{"formula": "Ca3FeRhO6", "sg": "R-3c", "xc": "r2SCAN", "shear modulus [GPa]": 68, "Young's modulus [GPa]": 174}
{"formula": "Hf5Co", "sg": "Cmcm", "xc": "r2SCAN", "bulk modulus [GPa]": 123}
{"formula": "TaNb5C6", "sg": "C2/m", "xc": "the RPA on formation and cohesion (on r²SCAN's orbitals)", "cohesive energy by the RPA [eV per atom]": 7.81, "formation energy by the RPA [eV per atom]": -0.68}
{"formula": "Sr6Y2Al4O15", "sg": "P2/c", "xc": "HSE06", "theoretical least direct gap [eV]": 5.82}
{"formula": "Tc2FeAl3", "sg": "Pmmm", "xc": "revTPSS", "largest atomic moment [μB]": 2.07, "magnetisation [T]": 0.00, "size of the spin polarisation at Fermi level [%]": 0.00, "lead of parallel spins over the best other order [meV per magnetic atom]": -59}
{"formula": "Fe3Ru", "sg": "P-6m2", "xc": "r2SCAN", "density [g/cm³]": 8.82, "energy above competing phases [meV/atom]": 190, "cohesive energy [eV/atom]": 4.88, "states at Fermi level [per eV per atom]": 0.94}
{"formula": "K2CaI4", "sg": "Pbam", "xc": "r2SCAN", "energy of formation [eV/atom]": -1.8}
{"formula": "Pd5P", "sg": "C2/m", "case": "(11-1) surface", "xc": "r2SCAN", "surface energy [J/m2]": 1.4}
{"formula": "rock-salt lithium hydride", "case": "reaction: emptying_H2", "xc": "the RPA on a reaction (on r²SCAN's orbitals)", "mean energy to give off all its H2 by the RPA [eV per molecule]": 1.93}
{"formula": "LiBH3(010) surface", "sg": "C2/m", "xc": "r²SCAN+rVV10", "surface energy [J/m2]": 0.3}
{"formula": "Na3AlTe3", "sg": "P21/c", "xc": "r²SCAN+rVV10", "density [g/cm³]": 3.72, "energy above competing phases [meV/atom]": -20, "cohesive energy [eV/atom]": 3.05}
{"formula": "Y3HfN4", "sg": "Cmmm", "case": "(201) surface", "xc": "r2SCAN", "work function [eV]": 1.7}
{"formula": "AgZnInSe3", "sg": "Cm", "xc": "HSE06+D3", "net moment [μB/atom]": 0.0}
{"formula": "Hf2CoAl8", "sg": "P4/mmm", "case": "temperature: 1600", "xc": "PET-MAD, by classical dynamics at 300 K", "linear thermal expansion at 300 K in dynamics under a universal potential [10⁻⁶/K]": 12.5}
{"formula": "ZnSnSbP", "sg": "I212121", "xc": "r²SCAN+rVV10", "remark": "the crystal is unstable", "energy to give off solid Zn [eV per Zn atom]": -0.15}
{"formula": "Mn3WO6", "sg": "R-3", "xc": "r²SCAN+U", "shear modulus [GPa]": 49, "Young's modulus [GPa]": 133}
{"formula": "LiI", "sg": "P63mc", "case": "type: rock salt", "xc": "the relaxation of a second structure type (r²SCAN)", "change of volume to the rock-salt form [%]": -17.4, "theoretical change of the functional's gap to the rock-salt form [eV]": -0.07}
{"formula": "SrMg2H6", "sg": "P4/mmm", "xc": "r2SCAN", "net moment [μB/atom]": 0.0}
{"formula": "AlVO3", "sg": "R-3", "xc": "r²SCAN+U", "remark": "the magnetic order is undecided", "largest atomic moment [μB]": 1.49, "magnetisation [T]": 0.00}
{"formula": "LiFeGeO4", "sg": "R3", "xc": "HSE06", "volume [Å³/atom]": 13}
{"formula": "Zn2SnSiP4", "sg": "I-4", "xc": "r2SCAN", "energy of formation [eV/atom]": -0.3}
{"formula": "ThCr4Al8", "sg": "I4/mmm", "xc": "r2SCAN", "volume [Å³/atom]": 16}
{"formula": "LiBa2GaS4", "sg": "P21/m", "xc": "r²SCAN+rVV10", "density [g/cm³]": 4.03, "energy above competing phases [meV/atom]": -8, "cohesive energy [eV/atom]": 4.53}
{"formula": "LiHf2H6", "sg": "Immm", "xc": "the RPA on formation and cohesion (on r²SCAN's orbitals)", "cohesive energy by the RPA [eV per atom]": 3.53, "formation energy by the RPA [eV per atom]": -0.42}